NbAlC in P4/nmm by PET-OMAD-S (machine-learned potential) (remark: without LO-TO splitting) -> highest optical phonon frequency at Γ 690 cm^-1
LiNbO2 in R3m, (11-20) surface, 5.8 Å film by HISS+SOC -> electron affinity χ 2.40 eV
V5Au in Cmmm, neutral V-on-Au antisite, 24-atom cell by HSE06 -> density of states within about 0.4 eV of the Fermi energy 0.735 states/eV per atom
Ca$_5$Mg in P$\bar{6}$m2, No. 187, Ag incorporated on the Mg sublattice, 1 of 4 replaced by LDA (remark: doubtful: it includes the strain energy of another functional's geometry) -> substitution energy -0.72 eV
La5Co2Ge in Fmmm, neutral La vacancy (14-fold site), 32-atom cell by LDA -> density of states within about 0.4 eV of the Fermi energy 0.979 states/eV per atom
Sc$_4$Ir$_2$Rh in R$\bar{3}$m, No. 166 by LDA (remark: doubtful: it includes the strain energy of another functional's geometry) -> ΔH$_f$ -0.92 eV per atom
Sr$_2$Ni$_3$RuGe$_4$ in C222, No. 21 by PBEsol (remark: doubtful: it relaxed to a cell whose proportions differ from the given one's by over 8%) -> cell volume per atom 17.6 Å^3/atom
Sc4Au2CuGa in R-3m, (11-20) surface, 11.7 Å film by r2SCAN+SOC -> work function Φ 3.81 eV
GST124 in R3m, No. 160, B incorporated on the Sb sublattice (site 1 of 2), 1 of 8 replaced by HSE06 -> computed largest spacing between adjacent energy levels near the Fermi level 0.260 eV, computed ε(lowest unoccupied) − ε(highest occupied) 0.260 eV
In$_4$AsPSb$_2$ in I$\bar{4}$, No. 82 by HSE06 -> cell volume per atom 30.8 Å^3/atom
macedonite (lead titanate) by DD-PBE0 -> computed largest spacing between adjacent energy levels near the Fermi level 2.862 eV, computed ε(lowest unoccupied) − ε(highest occupied) 2.862 eV
TiNiCuAl in F$\bar{4}$3m, No. 216 by PET-OMat-S (machine-learned potential) -> bulk modulus K 147 GPa
ordered In$_{0.4}$Al$_{0.6}$N in R3m, No. 160, Er incorporated on the In sublattice (site 2 of 2), 1 of 6 replaced by HSE06 (remark: doubtful) -> computed largest spacing between adjacent energy levels near the Fermi level 2.256 eV, computed ε(lowest unoccupied) − ε(highest occupied) 2.256 eV
YMoO$_3$ (100) surface in Pnma, No. 62, 5.9-Å-thick slab by PBEsol (remark: not the ground state; doubtful) -> electron affinity χ 3.76 eV
Rh$_8$Pt$_3$ in C2/m, No. 12, neutral Rh vacancy (site 1 of 4), 33-atom host supercell by r²SCAN -> average nearest-neighbor outward relaxation at the defect site -0.042 Å, maximum change in position of a host atom 0.083 Å
In$_4$N$_2$PAs in Cm, No. 8 by PET-OMAD-S (machine-learned potential) -> cell volume per atom 20.7 Å^3/atom
Mg2Ir3Sb in P-3m1, (10-10) surface, 15.3 Å film by HISS -> density of states within about 0.2 eV of the Fermi energy 0.278 states/eV per atom
Sc$_2$Ru$_3$Sn in P$\bar{3}$m1, No. 164, Ag incorporated on the Ru sublattice (next to 6 Sc and 2 Sn), 1 of 18 replaced by MACE-MPA-0 (machine-learned potential) -> substitution energy 0.38 eV
Y$_2$CuGa in P4/mmm, No. 123 by r²SCAN -> lattice parameter along the a axis 3.485 Å, c 7.199 Å, density 5.910 g cm⁻³, mean nearest-neighbor separation 3.032 Å, minimum interatomic distance 3.012 Å
Ba2HfNbO6 in I4/mmm by r²SCAN -> lattice parameter along the a axis 5.853 Å, c 8.273 Å
Sc5ZrRh4 in P4/mmm, (110) surface, 6.8 Å film by r²SCAN (remark: doubtful) -> density of states within about 0.2 eV of the Fermi energy 0.768 states/eV per atom
chalcopyrite copper aluminum diselenide in I$\bar{4}$2d, No. 122, P incorporated on the Cu sublattice, 1 of 10 replaced by r²SCAN -> substitution energy 3.05 eV
Ir$_2$ZnAl in P4/mmm, No. 123 by r²SCAN -> bulk modulus K 242 GPa
AgAsO$_3$ (110) surface in C2/m, No. 12, 16.3-Å-thick slab by HISS -> electron affinity χ 4.67 eV